Calculated properties

According to LDA, Zr replacing Y (site 2 of 3) in YScN2 (P3m1) (x_Zr = 16.7%) has a calculated energy gap between occupied and unoccupied states of 0.000 eV. At the AM05 level, Sc3AlN4 (Cmmm) shows a calculated energy gap between occupied and unoccupied states of 0.161 eV. According to HSE03, neutral P on the Al site (next to 4 P) in Al4P3As (P-4m2) (biaxial ε∥ = +1.5% on (001), 32 atoms/cell) has a calculated energy gap between occupied and unoccupied states of 0.000 eV and a largest atomic spin magnetic moment of 0.000 μ_B. At the GFN1-xTB (tight binding) level, a neutral native Mo interstitial in MoSSe (P-3m1) (24-atom supercell) (remark: doubtful: it relaxed to a cell whose proportions differ from the given one's by over 8%) shows a calculated energy gap between occupied and unoccupied states of 0.000 eV.